Compound, Space group, Functional, Volume [Å3/atom]
CsFeF6, R-3m, PBEsol, 17.3